DFT results

a Ge dangling bond (backed by two Si and one Ge) near the interface of SiO2 on relaxed Si0.75Ge0.25(001) (1.4 Å into the Si0.75Ge0.25 from interface 1, total charge 0, reaction: Ge• + H2 → Ge-H + H) was studied in DFT-r2SCAN (remark: one path at one site in one model; the released atom ends up bonded, not free; the reactants have a lower arrangement; the same calculation in HSE06 missed its lab check), where its energy of the initial state relative to the neutral dangling bond alone and H2 in the gas equals 0.26 eV. A Si dangling bond (backed by three Si, a model of the Pb1 centre) near the interface of interface model 3 of SiO2 on Si(001) (1.0 Å into the Si from interface 1, total charge 0, reaction: Si• + H2 → Si-H + H) was studied in RPBE (remark: one path at one site in one model; the same calculation in HSE06 missed its lab check), where its energy of the initial state relative to the neutral dangling bond alone and H2 in the gas equals 0.41 eV, its energy of the transition state relative to the neutral dangling bond alone and H2 in the gas equals 1.74 eV, its energy of the final state relative to the neutral dangling bond alone and H2 in the gas equals 1.57 eV and its reaction energy from separated reactants to separated products equals 1.46 eV.